Calculated properties

Calculations on ordered Hf0.5Ti0.5O2 (space group No. 47) (under uniaxial strain of -3.6% in the [100] direction) with GGA-PBEsol (remark: doubtful) yield a CBM effective mass of 0.82 m_0.
Calculations on NiMn (space group No. 38) (under 5 GPa) with GGA-PBEsol yield a N(E) within ~0.4 eV of E_F of 1.277 states/eV per atom and a maximum local spin moment of 1.738 μ_B.